Simulation summary

H_O in a-SnZnO (Sn:Zn = 1:1), H sitting 1.72 Å from the Sn it is bonded to, first O neighbour of H at 2.46 Å, defect in the +1 charge state
functional: r²SCAN
remark: a learned potential made the glass; this method's wavenumbers just missed their lab check
highest harmonic wavenumber of H: 1833 cm-1
Bader charge of H: -0.32 e

H_i defect in amorphous In-Ti oxide, cation ratio In:Ti = 5:1, total charge -1, r(H–In)₁ = 1.77 Å, r(H–In)₂ = 1.81 Å, r(H···O) = 2.42 Å to the nearest O
functional: r²SCAN
remark: a learned potential made the glass; this method's wavenumbers just missed their lab check
highest harmonic wavenumber of H: 1902 cm-1
Bader charge of H: -0.41 e

substitutional hydrogen on an oxygen site, H_O, in amorphous aluminum tin zinc oxide (Al:Sn:Zn = 1:2:4), -1 charge state, H–Zn and H–Sn bond lengths 1.77 and 1.93 Å, shortest H···O distance 2.58 Å
functional: r²SCAN
remark: a learned potential made the glass; this method's wavenumbers just missed their lab check
highest harmonic wavenumber of H: 1284 cm-1
Bader charge of H: -0.48 e

an O vacancy holding one H in amorphous In-Al-Zn oxide (In:Al:Zn = 3:1:2), charge -1, with H bonded to Zn at 1.71 Å, In at 1.90 Å, and 2.48 Å from the nearest O
functional: r²SCAN
remark: a learned potential made the glass; this method's wavenumbers just missed their lab check
highest harmonic wavenumber of H: 1547 cm-1
Bader charge of H: -0.44 e

H_i defect in amorphous In-Y oxide, cation ratio In:Y = 5:1, H sitting 1.77 Å from the In it is bonded to, first O neighbour of H at 2.55 Å, defect in the -1 charge state
functional: r²SCAN
remark: a learned potential made the glass; this method's wavenumbers just missed their lab check
highest harmonic wavenumber of H: 1652 cm-1
Bader charge of H: -0.44 e

H_i defect in amorphous In-Nb oxide, cation ratio In:Nb = 5:1, total charge -1, r(H–In)₁ = 1.75 Å, r(H–In)₂ = 2.13 Å, r(H···O) = 2.50 Å to the nearest O
functional: r²SCAN
remark: a learned potential made the glass; this method's wavenumbers just missed their lab check
highest harmonic wavenumber of H: 1758 cm-1
Bader charge of H: -0.40 e

substitutional hydrogen on an oxygen site, H_O, in amorphous indium tungsten zinc oxide (In:W:Zn = 3:1:2), H sitting 1.74 Å from the In it is bonded to, first O neighbour of H at 2.73 Å, defect in the -1 charge state
functional: r²SCAN
remark: a learned potential made the glass; this method's wavenumbers just missed their lab check
highest harmonic wavenumber of H: 1710 cm-1
Bader charge of H: -0.39 e

substitutional hydrogen on an oxygen site, H_O, in amorphous indium hafnium zinc oxide (In:Hf:Zn = 3:1:2), -1 charge state, H–Zn and H–Hf bond lengths 1.63 and 2.16 Å, shortest H···O distance 2.52 Å
functional: r²SCAN
remark: a learned potential made the glass; this method's wavenumbers just missed their lab check
highest harmonic wavenumber of H: 1643 cm-1
Bader charge of H: -0.52 e